DFT results

1. MgAg2SnTe3Se in Amm2, No. 38, ordered, space group Cm, 42% unlike pairs: PET-OMat-S (machine-learned potential) Hill-averaged shear modulus GH 11.79 GPa, Young's modulus (Voigt–Reuss–Hill average) 31.99 GPa, largest normal-mode wavenumber at the simulation cell's Brillouin-zone center 253.5 cm-1, E − E(Cm order, 50% unlike pairs) 6.451 meV per atom, Poisson's ratio from the Hill-averaged bulk and shear moduli 0.356, vL (polycrystal) 3.190 km s⁻¹
2. TiSeHBr in R3m, No. 160, same cell size and shape as HfSeHBr: rev-vdW-DF2 Hill-averaged shear modulus GH 17.51 GPa, Young's modulus (Voigt–Reuss–Hill average) 41.97 GPa, elastic stiffness constant C11 93.17 GPa, elastic stiffness constant C12 31.38 GPa, elastic stiffness constant C13 0.58 GPa
3. Mn2Ti2CSi2 in I4/mmm, No. 139, same cell size and shape as Mn2Zr2CSi2: PET-OMat-S (machine-learned potential) Hill-averaged shear modulus GH 60.95 GPa, Young's modulus (Voigt–Reuss–Hill average) 150.2 GPa, elastic stiffness constant C11 227.4 GPa, elastic stiffness constant C12 79.37 GPa, elastic stiffness constant C13 25.40 GPa, elastic stiffness constant C33 155.5 GPa
4. La2OsRhSi4 in Amm2, No. 38: PET-OMAD-S (machine-learned potential) Hill-averaged shear modulus GH 68.99 GPa, Young's modulus (Voigt–Reuss–Hill average) 173.4 GPa, Poisson's ratio from the Hill-averaged bulk and shear moduli 0.256, vL (polycrystal) 5.238 km s⁻¹, shear sound speed (polycrystalline) 2.998 km s⁻¹, θD^el 375.1 K
5. MnFe2PtNi2 in Pmmm, No. 47: SevenNet-l3i5 (machine-learned potential) (remark: doubtful: it relaxed to a cell whose proportions differ from the given one's by over 8%) Hill-averaged shear modulus GH 58.73 GPa, Young's modulus (Voigt–Reuss–Hill average) 161.8 GPa, Poisson's ratio from the Hill-averaged bulk and shear moduli 0.377, vL (polycrystal) 5.287 km s⁻¹, shear sound speed (polycrystalline) 2.347 km s⁻¹, θD^el 340.4 K
6. Co3PtCu in R3m, No. 160: EAM (force field) Hill-averaged shear modulus GH 52.97 GPa, Young's modulus (Voigt–Reuss–Hill average) 143.1 GPa, elastic stiffness constant C11 250.3 GPa, elastic stiffness constant C12 126.5 GPa, elastic stiffness constant C13 104.5 GPa, elastic stiffness constant C33 269.0 GPa
7. SrMnNiGa2 in C2, No. 5: PET-OMat-S (machine-learned potential) Hill-averaged shear modulus GH 11.82 GPa, Young's modulus (Voigt–Reuss–Hill average) 32.73 GPa, Poisson's ratio from the Hill-averaged bulk and shear moduli 0.385, vL (polycrystal) 3.304 km s⁻¹, shear sound speed (polycrystalline) 1.431 km s⁻¹, θD^el 178.5 K
8. Au5InS4 in P-1: PET-OMat-S (machine-learned potential) Hill-averaged shear modulus GH 10.82 GPa, Young's modulus (Voigt–Reuss–Hill average) 29.27 GPa, Poisson's ratio from the Hill-averaged bulk and shear moduli 0.353, vL (polycrystal) 2.341 km s⁻¹, shear sound speed (polycrystalline) 1.116 km s⁻¹, θD^el 130.5 K
9. ZnSc2GeN4 in I-42m, No. 121, same cell size and shape as ZnIn2GeN4: MACE-MPA-0+D3(BJ) (machine-learned potential) Hill-averaged shear modulus GH 42.16 GPa, Young's modulus (Voigt–Reuss–Hill average) 112.0 GPa, elastic stiffness constant C11 157.7 GPa, elastic stiffness constant C12 106.1 GPa, elastic stiffness constant C13 79.84 GPa, elastic stiffness constant C33 138.7 GPa
10. KHCl2 in R-3m, No. 166, same cell size and shape as KHBr2: BEEF-vdW Hill-averaged shear modulus GH 3.06 GPa, Young's modulus (Voigt–Reuss–Hill average) 7.37 GPa, elastic stiffness constant C11 6.79 GPa, elastic stiffness constant C12 1.64 GPa, elastic stiffness constant C13 1.61 GPa
11. Mg2SnCdSe4 in C2/m, No. 12: PBEsol Hill-averaged shear modulus GH 33.40 GPa, Young's modulus (Voigt–Reuss–Hill average) 85.26 GPa, Poisson's ratio from the Hill-averaged bulk and shear moduli 0.276, vL (polycrystal) 4.428 km s⁻¹, shear sound speed (polycrystalline) 2.461 km s⁻¹
12. KVCl6 in F-43m: SevenNet-0 (machine-learned potential) Hill-averaged shear modulus GH 2.34 GPa, Young's modulus (Voigt–Reuss–Hill average) 6.44 GPa, elastic stiffness constant C11 10.52 GPa, elastic stiffness constant C12 7.75 GPa, elastic stiffness constant C44 3.32 GPa, Poisson's ratio from the Hill-averaged bulk and shear moduli 0.376